Simulation summary

Q: What does r²SCAN+rVV10 give for an F atom (bonded to B) of intact adsorbed BF3 on hydroxyl-covered wurtzite-type ZnO(0001) bearing 5.6 bridge-bonded OH groups per square nanometer (at a coverage of 0.92/nm²) (remark: the slab has an unscreened polarization field; a bond of the surface opens)?
A: The d(F–B) is 1.36 Å and the vertical offset Δz from the highest non-H atom of the pre-adsorption surface is 2.5 Å.